DFT results

When tetragonal BiAlO₃ in I4/mcm, #140 is calculated with r2SCAN (remark: doubtful), the hole conductivity effective mass (directional harmonic mean) is 1.600 m0.